Computed values

Formula	Symmetry	Method	Energy spacing of the two uppermost valence bands [eV]
K₂TlBiCl₆	#146	r²SCAN+rVV10	1.18
Ca3N2	C2/m	r²SCAN	0.09
CsCaI₂Cl	#123	r²SCAN+rVV10	0.22
AgIn2AsS2	I-4m2	r²SCAN+rVV10	0.00
C₁₄H₁₃ClN₂PdS	#2	r²SCAN+rVV10	0.03
Ge3Te2Se	P3m1	r²SCAN+rVV10	0.39
double perovskite Sr₂LaBiO₆	-	r²SCAN	0.00
Zn₃(AsO₄)₂	#15	r²SCAN	0.00
NiAs-type MgTe	-	r²SCAN+rVV10	0.02
C11H13N2O5PZn	P21	r²SCAN+rVV10	0.00
CaAl2As2O7	R32	r²SCAN	0.00
RbPbIBr₂	#127	r²SCAN+rVV10	0.85
Cs₃Ho₂YS₆	#12	r²SCAN+rVV10	0.00
C₁₂H₁₂Br₄O₂	#15	r²SCAN+rVV10	0.21
Cs₂IrAgH₆	#164	r²SCAN	0.00
CsPdPS₄	#140	r²SCAN+rVV10	0.20